1. BaMn2SbBi (P3m1), on the lattice of CaMn2SbBi: optB88-vdW magnetic moment 0.00 Bohr magnetons per atom
2. Zn<sub>3</sub>SSe<sub>2</sub> (No. 36), biaxially strained by -4.5% in the (100) plane: r²SCAN volume 20.6 Å³/atom
3. Y<sub>2</sub>ScInN<sub>4</sub> (No. 10): RPBE Debye characteristic temperature from elastic data 558.2 K
4. LaHfN2 (P4/mmm): PET-OMat-S (machine-learned potential) volume 15.0 Å³/atom
5. TiWO<sub>5</sub> (No. 107): r²SCAN (remark: doubtful: it includes the strain energy of another functional's geometry) ΔE<sub>f</sub> -2.55 eV/atom
6. PdIrSi (P-62m): PET-OMat-S (machine-learned potential) volume 14.5 Å³/atom
7. SnSi<sub>4</sub>C<sub>2</sub>Ge<sub>3</sub> (No. 8): GGA-PBE lattice parameter along the a axis 12.38 Å, b 3.588 Å, c-axis lattice parameter 8.972 Å, D<sub>calc</sub> 4.510 g cm⁻³, average nearest-neighbor distance ⟨d<sub>NN</sub>⟩ 2.104 Å, cell angle beta (conventional cell) 119.1 deg
8. PtTe<sub>2</sub>, isolated sheet: GGA-PBE (remark: without LO-TO splitting) highest phonon wavenumber at q = 0 (without LO–TO splitting) 175 cm⁻¹